Formula & Space group & System & Method & Remark & Result \\
\hline
added Y atom in a-Zr2Al2O7 & - & in charge state +3, mean value across supercells & r²SCAN & a learned potential made the glass & Bader charge of Y in the initial state of the migration 2.27 e; M_tot at the migration IS 0.0 μ_B; shortest interatomic distance to Y in the initial state of migration 2.17 Å; initial-state strain energy of the glass matrix for migration 6.17 eV \\
cubic OsAl & Pm-3m & vacancy-mediated yttrium diffusion, substitutional on the Os site, paired with V_Os & r²SCAN & - & q_Bader(Y) at the transition state 1.38 e; magnetic moment of Y at the transition state 0 μ_B; transition-state relaxation volume 16.1 Å^3; nearest yttrium-aluminum distance at the transition state 2.75 Å; nearest yttrium-osmium distance at the transition state 2.93 Å \\